Simulation summary

| Crystal | Symmetry | Case | Functional | Remark | Result |
|---|---|---|---|---|---|
| Fe2Pt5Ni7 | P4/mmm | - | LDA | - | electronic density of states near the Fermi level (within about 0.4 eV) 1.468 states/eV per atom; spin polarization near the Fermi level -35.25 %; maximum spin magnetic moment on a single atom 2.709 Bohr magnetons |
| PdRhO2 delafossite | - | neutral rhodium vacancy, 28-atom cell | r²SCAN | - | electronic density of states near the Fermi level (within about 0.4 eV) 0.487 states/eV per atom |
| monoclinic CuTi5Sb2 | C2/c, no. 15 | zinc at the copper position, 1 in 4 | r2SCAN+rVV10 | - | electronic density of states near the Fermi level (within about 0.4 eV) 0.999 states/eV per atom |
| orthorhombic RhTiAs | Pnma, no. 62 | scandium at the titanium position, 1 in 8 | r2SCAN+rVV10 | - | electronic density of states near the Fermi level (within about 0.4 eV) 0.461 states/eV per atom |
| orthorhombic AlIrRuMo5 | Pmm2, no. 25 | neutral antisite molybdenum on the ruthenium sublattice, 32-atom cell | SCAN+rVV10 | - | electronic density of states near the Fermi level (within about 0.4 eV) 0.617 states/eV per atom |
| Y2Co2Ga | P4/mbm | neutral Co-on-Ga antisite, 30-atom cell | HSEsol | doubtful: the cells may be in different spin or electronic states, so their differences needn't come from the stated change | electronic density of states near the Fermi level (within about 0.4 eV) 0.487 states/eV per atom; spin polarization near the Fermi level -12.95 %; total magnetic moment per cell 16.63 Bohr magnetons; maximum spin magnetic moment on a single atom 2.254 Bohr magnetons |
| trigonal Au3Mg2Ca3 | P-31m, no. 162 | neutral antisite calcium on the gold sublattice, 48-atom cell | HSE | - | electronic density of states near the Fermi level (within about 0.4 eV) 0.450 states/eV per atom |
| Mo2V2S7Te | P3m1 | - | r²SCAN | - | electronic density of states near the Fermi level (within about 0.4 eV) 0.222 states/eV per atom; spin polarization near the Fermi level -37.50 %; maximum spin magnetic moment on a single atom 0.976 Bohr magnetons |
| monoclinic Ge10SiC | Cm, no. 8 | - | r2SCAN+rVV10 | - | electronic density of states near the Fermi level (within about 0.4 eV) 0.080 states/eV per atom |
| trigonal NbTa4VC6 | P3m1, no. 156 | neutral niobium vacancy, 48-atom cell | LDA | - | electronic density of states near the Fermi level (within about 0.4 eV) 0.331 states/eV per atom |
| triclinic Al3Ru5Ta2 | P-1, no. 2 | - | GGA-PBEsol | - | electronic density of states near the Fermi level (within about 0.4 eV) 0.397 states/eV per atom |
| orthorhombic InBaP | Pnma, no. 62 | - | optB88-vdW | - | electronic density of states near the Fermi level (within about 0.4 eV) 0.198 states/eV per atom |
| W3Mo | I4/mmm | neutral W vacancy (site 1 of 3), 32-atom cell | r²SCAN | - | electronic density of states near the Fermi level (within about 0.4 eV) 0.528 states/eV per atom |
| trigonal In3Co2Zr3 | P31m, no. 157 | neutral indium vacancy, 24-atom cell | HSE | - | electronic density of states near the Fermi level (within about 0.4 eV) 0.430 states/eV per atom |
| beta1-Ni3Si | - | chromium at the silicon position, 1 in 8 | HISS | - | electronic density of states near the Fermi level (within about 0.4 eV) 0.216 states/eV per atom; spin polarization near the Fermi level 56.27 %; total magnetic moment per cell 10.46 Bohr magnetons; maximum spin magnetic moment on a single atom 3.376 Bohr magnetons |
| monoclinic Pd5Pt5Fe2 | C2/m, no. 12 | neutral antisite iron on the platinum sublattice (next to 2 Fe, 7 Pd and 3 Pt), 36-atom cell | TM | - | electronic density of states near the Fermi level (within about 0.4 eV) 0.908 states/eV per atom; spin polarization near the Fermi level -19.57 %; total magnetic moment per cell 31.57 Bohr magnetons; maximum spin magnetic moment on a single atom 3.311 Bohr magnetons |
| infinite-layer CuCaO2 | - | - | LDA | - | electronic density of states near the Fermi level (within about 0.4 eV) 0.197 states/eV per atom |
| monoclinic HgSn2PbTe4 | P2/m, no. 10 | - | r2SCAN+SOC | - | electronic density of states near the Fermi level (within about 0.4 eV) 0.350 states/eV per atom |
| tetragonal AlPtCoTi | I-4m2, no. 119 | neutral antisite titanium on the aluminum sublattice, 32-atom cell | r²SCAN | doubtful: the cells may be in different spin or electronic states, so their differences needn't come from the stated change | electronic density of states near the Fermi level (within about 0.4 eV) 0.528 states/eV per atom; total magnetic moment per cell 3.693 Bohr magnetons |
| NiAs-type AlP | P63/mmc, no. 194 | tin at the aluminum position, 1 in 36 | optB88-vdW | - | electronic density of states near the Fermi level (within about 0.4 eV) 0.192 states/eV per atom |
| monoclinic Zn9Mg2Ca | C2/m, no. 12 | neutral antisite calcium on the magnesium sublattice, 36-atom cell | r²SCAN | - | electronic density of states near the Fermi level (within about 0.4 eV) 0.279 states/eV per atom |
| NbCo2Cu | Fm-3m | Au substituting for Cu, 1 in 8 | vdW-DF-cx | - | electronic density of states near the Fermi level (within about 0.4 eV) 0.633 states/eV per atom |
| hexagonal Ga6Rh4Y | P-6m2, no. 187 | platinum at the rhodium position (9-fold site), 1 in 12 | rev-vdW-DF2 | - | electronic density of states near the Fermi level (within about 0.4 eV) 0.394 states/eV per atom |
| monoclinic PdPt3Te8 | C2/m, no. 12 | - | SG4 | - | electronic density of states near the Fermi level (within about 0.4 eV) 0.414 states/eV per atom |
| cubic Rh3V | Pm-3m, no. 221 | silver at the rhodium position, 1 in 24 | v2-sregTM | - | electronic density of states near the Fermi level (within about 0.4 eV) 0.772 states/eV per atom |
| MgPd2Au5 | Pbam | Ni substituting for Pd, 1 in 8 | GGA-PBEsol | - | electronic density of states near the Fermi level (within about 0.4 eV) 0.331 states/eV per atom |
| cubic ordered Hf0.5Zr0.5Ta2 | F-43m, no. 216 | vanadium at the hafnium position, 1 in 4 | r²SCAN | - | electronic density of states near the Fermi level (within about 0.4 eV) 1.509 states/eV per atom; spin polarization near the Fermi level -21.53 %; total magnetic moment per cell 7.754 Bohr magnetons; maximum spin magnetic moment on a single atom 2.522 Bohr magnetons |
| tetragonal NiMgP | P4/nmm, no. 129 | - | r²SCAN | - | electronic density of states near the Fermi level (within about 0.4 eV) 0.527 states/eV per atom |
| WMoGe2Si2 | Amm2 | - | MS2 | - | electronic density of states near the Fermi level (within about 0.4 eV) 0.162 states/eV per atom |
| orthorhombic Cu2SrO3 | Cmmm, no. 65 | fluorine at the oxygen position (3-fold site), 16.7% F | SG4 | - | electronic density of states near the Fermi level (within about 0.4 eV) 0.323 states/eV per atom |
| kotulskite (PdTe) | P63/mmc, no. 194 | - | HSE12s | - | electronic density of states near the Fermi level (within about 0.4 eV) 0.412 states/eV per atom |
| tetragonal Au3MnTi4 | P4/mmm, no. 123 | zirconium at the titanium position (13-fold site), 25% Zr | AM05 | - | electronic density of states near the Fermi level (within about 0.4 eV) 1.076 states/eV per atom; total magnetic moment per cell 0.098 Bohr magnetons; maximum spin magnetic moment on a single atom 0.187 Bohr magnetons |